Simulation summary

[PET-OMAD-S (machine-learned potential)] Na2HgSiSSe3 [Cm, No. 8] (remark: without LO-TO splitting): highest-frequency Γ mode without LO–TO splitting = 501 cm-1
[r²SCAN] Ca2MgGa3 [R-3m, No. 166], in the unit cell of Ca2MgAl3: ρ_ph(300 K) in the ab plane = 15.87 μΩ cm, phonon-limited resistivity along the c axis at 300 K = 27.45 μΩ cm, λ_e-ph = 0.616, electron MFP at 300 K = 6.323 nm
[rev-vdW-DF2] AtI3 [Cmc21]: frequency of the lowest Γ-point optical mode (negative values denote imaginary frequencies) = 19.19 cm-1
[optB86b-vdW] BiSb3S4Te2 [Pm, No. 6]: V/N = 27.5 A^3/atom
[r²SCAN] WCu [P4/mmm, No. 123]: enthalpy of formation = 0.40 eV/atom
[SCAN+rVV10] AsOCl [P4/nmm]: V/N = 15.6 A^3/atom
[PBEsol] Pd2RhIn3 [P-3m1, No. 164]: enthalpy of formation = -0.48 eV/atom
[r²SCAN] CaY2O4 [Cmcm, No. 63]: calculated density = 4.744 g/cm³, average nearest-neighbor distance = 2.251 Å, a-axis length = 3.299 Å, b lattice parameter = 10.99 Å, lattice constant c = 10.88 Å, ⟨d⟩ from the Y site to its 6 NNs = 2.288 Å